First-principles data

According to transition-state theory on optB88-vdW//r²SCAN+rVV10, the reaction O-H* + MoO2Cl2 → O-MoO2Cl* + HCl at a full inhibitor layer of butylphosphonic acid (bound by BuPO3H2 + OH* → PC4H10O3* + H2O; 5.4 per nm²), less one molecule per cell, on a-Al<sub>2</sub>O<sub>3</sub> slab with 7.2 surface OH per nm² (1.11 nm² cell, gas at 10 Pa) (remark: not checked against measurements; a higher saddle may lie on the way; one patch of a glass that a learned potential made; the reference layer relaxed to a lower form; the slab has a lower form; with estimated vibrations) has a log10 of the net rate per site in s⁻¹, ignoring competing reactions (250 °C) of 0.8, a log10 of the net rate per site in s⁻¹, ignoring competing reactions (400 °C) of 0.3 and a log10 of the net rate per site in s⁻¹, ignoring competing reactions (550 °C) of 0.1.

At the transition-state theory on r²SCAN+rVV10 level, the reaction O-H* + Ru(dmbd)(CO)3 → O-Ru(CO)3(dmbd·H)* (Ru(dmbd)(CO)3 = tricarbonyl(2,3-dimethylbutadiene)ruthenium) at a full inhibitor layer of trimethoxy(propyl)silane (bound by Si(nPr)(OMe)3 + H* → SiC5H13O2* + CH4O; 2.8 per nm²) on amorphous SiO2 with 4.1 OH per nm² (1.45 nm² cell, gas at 10 Pa) (remark: not checked against measurements; from a constrained structure, not a true saddle; one patch of a glass that a learned potential made; the final products' energy is unknown; the slab has a lower form; with estimated vibrations) shows a log10 of the net rate per site in s⁻¹, ignoring competing reactions (150 °C) of -59.9, a log10 of the net rate per site in s⁻¹, ignoring competing reactions (250 °C) of -49.1 and a log10 of the net rate per site in s⁻¹, ignoring competing reactions (350 °C) of -41.8.

At the transition-state theory on optB88-vdW//r²SCAN+rVV10 level, the reaction HfCp(NMe2)3 → C11H22HfN3* + H* (by C-H scission; HfCp(NMe2)3 = (cyclopentadienyl)tris(dimethylamido)hafnium) at a full inhibitor layer of butylphosphonic acid (bound by BuPO3H2 → PC4H10O3* + ½ H2; 5.4 per nm²), less one molecule per cell, on W(110) (clean surface) (1.48 nm² cell, gas at 10 Pa) (remark: not checked against measurements; from a constrained structure, not a true saddle; the final products' energy is unknown; the reference layer relaxed to a lower form; with estimated vibrations) shows a log10 of the net rate per site in s⁻¹, ignoring competing reactions (150 °C) of -70.1, a log10 of the net rate per site in s⁻¹, ignoring competing reactions (250 °C) of -58.1 and a log10 of the net rate per site in s⁻¹, ignoring competing reactions (350 °C) of -49.9.

According to transition-state theory on r²SCAN+rVV10, the reaction [C6H5S]* + Ru(EtCp)2 → EtCp* + [C6H5S]Ru(EtCp) (Ru(EtCp)2 = bis(ethylcyclopentadienyl)ruthenium) at a full inhibitor layer of benzenethiol (bound by PhSH → C6H5S* + ½ H2; 2.8 per nm²), less one molecule per cell, on bare TiN(100) (1.78 nm² cell, gas at 10 Pa) (remark: not checked against measurements; a lower path may exist; from a constrained structure, not a true saddle; its electronic state is in doubt; with estimated vibrations) has a log10 of the net rate per site in s⁻¹, ignoring competing reactions (150 °C) of -33.2, a log10 of the net rate per site in s⁻¹, ignoring competing reactions (250 °C) of -26.2 and a log10 of the net rate per site in s⁻¹, ignoring competing reactions (350 °C) of -21.6.

According to transition-state theory on rev-vdW-DF2//r²SCAN+rVV10, the reaction Mo(CO)6 → Mo(CO)5* + CO on amorphous Si<sub>3</sub>N<sub>4</sub>, surface groups: 4.3 NH<sub>2</sub>/nm² + 4.3 NH/nm² (1.16 nm² cell, gas at 10 Pa) (remark: this method missed its lab check on sticking probabilities; its edge-sharing tetrahedra may be unusually reactive; one patch of a glass that a learned potential made; the slab has a lower form) has a log10 of the net rate per site in s⁻¹, ignoring competing reactions (150 °C) of -9.0, a log10 of the net rate per site in s⁻¹, ignoring competing reactions (250 °C) of -7.4, a log10 of the net rate per site in s⁻¹, ignoring competing reactions (350 °C) of -6.2 and a log10 of the net rate per site in s⁻¹, ignoring competing reactions (450 °C) of -5.4.

According to transition-state theory on r²SCAN+rVV10, the reaction HfCl4 → HfCl3* + Cl* at a full inhibitor layer of iodoethane (bound by EtI → C2H5* + I*; 2.7 per nm²), less one molecule per cell, on Cu(111) (clean surface) (1.48 nm² cell, gas at 10 Pa) (remark: not checked against measurements; the product can fall back, so it assumes a further step that takes 1 s; with estimated vibrations) has a log10 of the net rate per site in s⁻¹, ignoring competing reactions (150 °C) of -1.4, a log10 of the net rate per site in s⁻¹, ignoring competing reactions (250 °C) of -1.3 and a log10 of the net rate per site in s⁻¹, ignoring competing reactions (350 °C) of -2.8.

At the transition-state theory on r²SCAN+rVV10 level, the reaction PCl3 → PCl2* + Cl* on pristine Si(100) with tilted dimers in a p(2×2) arrangement (1.18 nm² cell, gas at 10 Pa) (remark: this method missed its lab check on sticking probabilities; an upper limit; no saddle was found) shows a log10 of the net rate per site in s⁻¹, ignoring competing reactions (150 °C) of 4.3, a log10 of the net rate per site in s⁻¹, ignoring competing reactions (250 °C) of 4.3, a log10 of the net rate per site in s⁻¹, ignoring competing reactions (350 °C) of 4.3 and a log10 of the net rate per site in s⁻¹, ignoring competing reactions (450 °C) of 4.2.

According to transition-state theory on rev-vdW-DF2//r²SCAN+rVV10, the reaction Hf(NMe2)4 → Hf(NMe2)3* + NMe2* (Hf(NMe2)4 = tetrakis(dimethylamido)hafnium) at a full inhibitor layer of acetic acid (bound by AcOH → C2H3O2* + H*; 3.2 per nm²), less one molecule per cell, on clean C54-TiSi<sub>2</sub>(001) (1.57 nm² cell, gas at 10 Pa) (remark: not checked against measurements; no saddle was found; other bonds change too; the product can fall back, so it assumes a further step that takes 1 s; the products lie above the transition state; the slab has a lower form; with estimated vibrations) has a log10 of the net rate per site in s⁻¹, ignoring competing reactions (150 °C) of -22.9, a log10 of the net rate per site in s⁻¹, ignoring competing reactions (250 °C) of -22.2 and a log10 of the net rate per site in s⁻¹, ignoring competing reactions (350 °C) of -21.6.

According to transition-state theory on HSE06-D3(BJ)//r²SCAN+rVV10, the reaction SiH4 → SiH3* + H* (opening one of the surface's Si-Ge bonds) on Si<sub>0.5</sub>Ge<sub>0.5</sub>(100)-(2×1):Cl (1 Cl per dimer atom) (1.22 nm² cell, gas at 10 Pa) (remark: r2SCAN+rVV10 missed its lab check on sticking probabilities; one random arrangement of the alloy; the product can fall back, so it assumes a further step that takes 1 s; with estimated vibrations) has a log10 of the net rate per site in s⁻¹, ignoring competing reactions (150 °C) of -20.0, a log10 of the net rate per site in s⁻¹, ignoring competing reactions (250 °C) of -15.8, a log10 of the net rate per site in s⁻¹, ignoring competing reactions (350 °C) of -14.3 and a log10 of the net rate per site in s⁻¹, ignoring competing reactions (450 °C) of -14.0.

At the transition-state theory on optB88-vdW//r²SCAN+rVV10 level, the reaction O-H* + MoO2Cl2 → O-MoO2Cl* + HCl at a full inhibitor layer of ethanol (bound by EtOH + OH* → C2H5O* + H2O; 3.4 per nm²), less one molecule per cell, on amorphous WO<sub>3</sub> surface bearing 4.1 OH groups per square nanometer, a model of the native oxide on W metal (1.46 nm² cell, gas at 10 Pa) (remark: not checked against measurements; from a constrained structure, not a true saddle; one patch of a glass that a learned potential made; with estimated vibrations) shows a log10 of the net rate per site in s⁻¹, ignoring competing reactions (250 °C) of 0.3, a log10 of the net rate per site in s⁻¹, ignoring competing reactions (400 °C) of 0.0 and a log10 of the net rate per site in s⁻¹, ignoring competing reactions (550 °C) of -0.1.

According to transition-state theory on rev-vdW-DF2//r²SCAN+rVV10, the reaction H2 → H* + H* (with one H going to the surface's N) on bare cubic TaN(100), distorted (1.54 nm² cell, gas at 10 Pa) (remark: r2SCAN+rVV10 missed its lab check on barriers; a structure isn't fully relaxed; its electronic state is in doubt; the ideal slab's distortion is peculiar to this cell; the product can fall back, so it assumes a further step that takes 1 s; with estimated vibrations) has a log10 of the net rate per site in s⁻¹, ignoring competing reactions (150 °C) of -7.8, a log10 of the net rate per site in s⁻¹, ignoring competing reactions (250 °C) of -8.3, a log10 of the net rate per site in s⁻¹, ignoring competing reactions (350 °C) of -8.7 and a log10 of the net rate per site in s⁻¹, ignoring competing reactions (450 °C) of -8.9.

According to transition-state theory on r²SCAN+rVV10, the reaction O-H* + HfCl4 → O-HfCl3* + HCl at a full inhibitor layer of ethanol (bound by EtOH + OH* → C2H5O* + H2O; 5.9 per nm²) on amorphous HfO2 with 6.7 OH per nm² (1.19 nm² cell, gas at 10 Pa) (remark: not checked against measurements; one patch of a glass that a learned potential made; with estimated vibrations) has a log10 of the net rate per site in s⁻¹, ignoring competing reactions (150 °C) of -10.2, a log10 of the net rate per site in s⁻¹, ignoring competing reactions (250 °C) of -8.5 and a log10 of the net rate per site in s⁻¹, ignoring competing reactions (350 °C) of -7.3.

At the transition-state theory on r²SCAN+rVV10 level, the reaction Hf(MeCp)2Me2 → C14H19Hf* + H* (by C-H scission; Hf(MeCp)2Me2 = dimethylbis(methylcyclopentadienyl)hafnium) on Pt(111) (clean surface) (1.07 nm² cell, gas at 10 Pa) (remark: this method missed its lab check on sticking probabilities; a lower path may exist; a lower, reacted state exists; assumes that the H is carried off; its electronic state is in doubt; with estimated vibrations) shows a log10 of the net rate per site in s⁻¹, ignoring competing reactions (150 °C) of 4.1, a log10 of the net rate per site in s⁻¹, ignoring competing reactions (250 °C) of 4.1, a log10 of the net rate per site in s⁻¹, ignoring competing reactions (350 °C) of 4.0 and a log10 of the net rate per site in s⁻¹, ignoring competing reactions (450 °C) of 4.0.

At the transition-state theory on HSE06-D3(BJ)//r²SCAN+rVV10 level, the reaction O-[C3H9Si]* + HfCl4 → O-HfCl3* + [C3H9Si]Cl at a full inhibitor layer of (dimethylamino)trimethylsilane (bound by SiMe3(NMe2) + H* → SiC3H9* + C2H7N; 3.9 per nm²) on a-Ta<sub>2</sub>O<sub>5</sub> slab with 4.7 surface OH per nm² (1.27 nm² cell, gas at 10 Pa) (remark: not checked against measurements; a higher saddle may lie on the way; one patch of a glass that a learned potential made; the slab has a lower form; with estimated vibrations) shows a log10 of the net rate per site in s⁻¹, ignoring competing reactions (150 °C) of -23.5, a log10 of the net rate per site in s⁻¹, ignoring competing reactions (250 °C) of -19.1 and a log10 of the net rate per site in s⁻¹, ignoring competing reactions (350 °C) of -16.1.

According to transition-state theory on optB88-vdW//r²SCAN+rVV10, the reaction [C5H7O2]* + MoOF4 → F* + [C5H7O2]MoOF3* at a full inhibitor layer of acetylacetone (enol) (bound by Hacac → C5H7O2* + ½ H2; 3.3 per nm²) on bare Mo(110) (1.54 nm² cell, gas at 10 Pa) (remark: not checked against measurements; each molecule is taken to wait as the bound ion; from a constrained structure, not a true saddle; the adsorbed precursor is ionized, so this holds only at about one per cell; the product can fall back, so it assumes a further step that takes 1 s; with estimated vibrations) has a log10 of the net rate per site in s⁻¹, ignoring competing reactions (250 °C) of -6.3, a log10 of the net rate per site in s⁻¹, ignoring competing reactions (400 °C) of -7.8 and a log10 of the net rate per site in s⁻¹, ignoring competing reactions (550 °C) of -8.8.

At the transition-state theory on optB88-vdW//r²SCAN+rVV10 level, the reaction SiMe3(NMe2) → C5H14NSi* + H* (by C-H scission, on the surface's metal atoms; SiMe3(NMe2) = (dimethylamino)trimethylsilane) on Ru(0001)-(2×2)-O (0.25 ML, hcp sites) (1.01 nm² cell, gas at 10 Pa) (remark: r2SCAN+rVV10 missed its lab check on sticking probabilities; assumes that the H is carried off) shows a log10 of the net rate per site in s⁻¹, ignoring competing reactions (150 °C) of 4.4, a log10 of the net rate per site in s⁻¹, ignoring competing reactions (250 °C) of 4.3, a log10 of the net rate per site in s⁻¹, ignoring competing reactions (350 °C) of 4.2 and a log10 of the net rate per site in s⁻¹, ignoring competing reactions (450 °C) of 3.8.

According to transition-state theory on r²SCAN+rVV10, the reaction [C4H10O3P]H* + Hf(NMe2)4 → [C4H10O3P]Hf(NMe2)3* + HNMe2 (Hf(NMe2)4 = tetrakis(dimethylamido)hafnium) at a full inhibitor layer of butylphosphonic acid (bound by BuPO3H2 + OH* → PC4H10O3* + H2O; 3.4 per nm²) on a-TiO<sub>2</sub> slab with 4.1 surface OH per nm² (1.46 nm² cell, gas at 10 Pa) (remark: not checked against measurements; from a constrained structure, not a true saddle; one patch of a glass that a learned potential made; the separated products may be too high; with estimated vibrations) has a log10 of the net rate per site in s⁻¹, ignoring competing reactions (150 °C) of 4.1, a log10 of the net rate per site in s⁻¹, ignoring competing reactions (250 °C) of 3.7 and a log10 of the net rate per site in s⁻¹, ignoring competing reactions (350 °C) of 2.4.

At the transition-state theory on HSE06-D3(BJ)//r²SCAN+rVV10 level, the reaction O-H* + MoO2Cl2 → O-MoO2Cl* + HCl at a full inhibitor layer of butylphosphonic acid (bound by BuPO3H2 + OH* → PC4H10O3* + H2O; 4.5 per nm²), less one molecule per cell, on hydroxylated monoclinic ZrO2(-111), with 4.5 bridging OH per nm² (1.33 nm² cell, gas at 10 Pa) (remark: not checked against measurements; from a constrained structure, not a true saddle; the reference layer relaxed to a lower form; with estimated vibrations) shows a log10 of the net rate per site in s⁻¹, ignoring competing reactions (250 °C) of -4.1, a log10 of the net rate per site in s⁻¹, ignoring competing reactions (400 °C) of -3.5 and a log10 of the net rate per site in s⁻¹, ignoring competing reactions (550 °C) of -3.1.

At the transition-state theory on HSE06-D3(BJ)//r²SCAN+rVV10 level, the reaction O-H* + WCl5 → O-WCl4* + HCl on Cu2O(100) with 5.6 bridging OH per nm² (a model of copper's native oxide) (1.43 nm² cell, gas at 10 Pa) (remark: r2SCAN+rVV10 missed its lab check on sticking probabilities; a lower, reacted state exists; an electron probably moves on adsorption; includes a rearrangement of the surface; its electronic state is in doubt; with estimated vibrations) shows a log10 of the net rate per site in s⁻¹, ignoring competing reactions (150 °C) of 4.1, a log10 of the net rate per site in s⁻¹, ignoring competing reactions (250 °C) of 4.1, a log10 of the net rate per site in s⁻¹, ignoring competing reactions (350 °C) of 4.0 and a log10 of the net rate per site in s⁻¹, ignoring competing reactions (450 °C) of 4.0.